DFT results

tetragonal RbMnSe2 (I-4m2) by r2SCAN+rVV10 -> mean Bader charge on rubidium atoms 0.79 e, mean Bader charge on manganese atoms 1.13 e, mean Bader charge on selenium atoms -0.96 e
monoclinic SrNb4O8 (Cm) by r2SCAN -> mean Bader charge on strontium atoms 1.60 e, mean Bader charge on niobium atoms 2.12 e, mean Bader charge on oxygen atoms -1.26 e
hexagonal ScIr2 (P6_3/mmc) by r2SCAN -> mean Bader charge on scandium atoms 1.66 e, mean Bader charge on iridium atoms -0.83 e
tetragonal Pd4AgAu4 (I4/mmm) by r2SCAN -> mean Bader charge on palladium atoms 0.03 e, mean Bader charge on silver atoms 0.28 e, mean Bader charge on gold atoms -0.10 e
orthorhombic Y2Ru2Al (Cmce) by r2SCAN -> mean Bader charge on yttrium atoms 1.57 e, mean Bader charge on ruthenium atoms -2.25 e, mean Bader charge on aluminum atoms 1.36 e
monoclinic C15H20Cl2NRh (P2_1/m) by r2SCAN+rVV10 -> mean Bader charge on nitrogen atoms -1.29 e, mean Bader charge on hydrogen atoms 0.06 e, mean Bader charge on rhodium atoms 0.81 e, mean Bader charge on carbon atoms 0.04 e, mean Bader charge on chlorine atoms -0.63 e
orthorhombic Zr4GeP2 (Cmcm) by r2SCAN -> mean Bader charge on zirconium atoms 1.43 e, mean Bader charge on germanium atoms -1.81 e, mean Bader charge on phosphorus atoms -1.95 e
monoclinic Zr4Rh5Ir (C2/m) by r2SCAN -> mean Bader charge on zirconium atoms 1.69 e, mean Bader charge on rhodium atoms -1.06 e, mean Bader charge on iridium atoms -1.42 e
orthorhombic Pd2Pt5Sn (Pbam) by r2SCAN -> mean Bader charge on palladium atoms 0.01 e, mean Bader charge on platinum atoms -0.24 e, mean Bader charge on tin atoms 1.17 e
triclinic Zr4Ni2H9 (P-1) by r2SCAN -> mean Bader charge on zirconium atoms 1.71 e, mean Bader charge on nickel atoms -0.58 e, mean Bader charge on hydrogen atoms -0.63 e
monoclinic Rb2Na3I5 (C2/m) by r2SCAN+rVV10 -> mean Bader charge on rubidium atoms 0.83 e, mean Bader charge on sodium atoms 0.86 e, mean Bader charge on iodine atoms -0.85 e
orthorhombic KBa2USe5 (Immm) by r2SCAN+rVV10 -> mean Bader charge on potassium atoms 0.88 e, mean Bader charge on barium atoms 1.46 e, mean Bader charge on uranium atoms 1.98 e, mean Bader charge on selenium atoms -1.16 e
tetragonal CuFeCrSe4 (P4_122) by r2SCAN -> mean Bader charge on copper atoms 0.47 e, mean Bader charge on iron atoms 0.91 e, mean Bader charge on chromium atoms 1.24 e, mean Bader charge on selenium atoms -0.66 e
tetragonal V5Ge2Si (I4/mcm) by r2SCAN -> mean Bader charge on vanadium atoms 0.76 e, mean Bader charge on germanium atoms -1.31 e, mean Bader charge on silicon atoms -1.17 e
monoclinic C2H3F2NO (P2_1/c) by r2SCAN+rVV10 -> mean Bader charge on carbon atoms 1.39 e, mean Bader charge on hydrogen atoms 0.39 e, mean Bader charge on oxygen atoms -1.25 e, mean Bader charge on nitrogen atoms -1.33 e, mean Bader charge on fluorine atoms -0.68 e
pyrochlore Tm2Mn2O7 by r2SCAN+U -> mean Bader charge on thulium atoms 2.23 e, mean Bader charge on manganese atoms 2.04 e, mean Bader charge on oxygen atoms -1.22 e